First-principles data

Within DFT (LDA), Si4C3Ge [P63mc] is found to have a formation energy of 0.07 eV/atom. Within AM05, PbZn4Se5 [R3m, no. 160] (remark: doubtful: it includes the strain energy of another functional's geometry) is found to have a formation energy of -0.56 eV/atom. Within DFT (LDA), ordered Hf0.5Zr0.5O2 [Cmmm, no. 65] is found to have a formation energy of -3.87 eV/atom. Within DFT (PBE), NbReS2Te2 [P-6m2] (remark: doubtful: it includes the strain energy of another functional's geometry) is found to have a formation energy of -0.39 eV/atom. Within DFT (PBE), Fe5NiO8 [R-3m, no. 166] (remark: not the ground state) is found to have a formation energy of -1.03 eV/atom. Within revTPSS, wurtzite indium phosphide [P6_3mc, no. 186] is found to have a formation energy of -0.16 eV/atom. Experiment gives InP (cubic, F-43m) a formation enthalpy of -85 kJ/mol. FeCoPt2 [Cmmm, no. 65] was studied in DFT (PBEsol), where its formation energy equals -0.13 eV/atom. Within PBE+U, Ruddlesden-Popper K3Ni2F7 is found to have a formation energy of -2.73 eV/atom. Within DFT (PBE), PbSrTi2O6 [I-42m, no. 121] is found to have a formation energy of -2.71 eV/atom. SrO [P4/nmm] was studied in RPBE (remark: doubtful: it relaxed to a cell whose proportions differ from the given one's by over 8%), where its formation energy equals -2.30 eV/atom. When SrO (Fm-3m) is measured, the formation enthalpy is -592 kJ/mol (298 K). Within DFT (LDA), GaAl2N3 [P3m1, no. 156] (P3m1 chemical order, 33% hetero-pairs) is found to have a formation energy of -1.43 eV/atom. MgCdZn3O5 [R3m] was studied in DFT (PBE), where its formation energy equals -1.54 eV/atom. Within DFT (r2SCAN), MgInAlO4 [R3m] is found to have a formation energy of -2.67 eV/atom. Rb2CaV4O12 [I-4, no. 82] was studied in PBE+U, where its formation energy equals -2.54 eV/atom. Within DFT (PBE), Mn2PCl [P-6m2, no. 187] is found to have a formation energy of -0.37 eV/atom. alpha-GeSe [Pnma] was studied in rev-vdW-DF2, where its formation energy equals -0.25 eV/atom. Measurements on GeSe (Pnma) find a formation enthalpy of -50.3 kJ/mol (298.15 K, fluorine combustion calorimetry).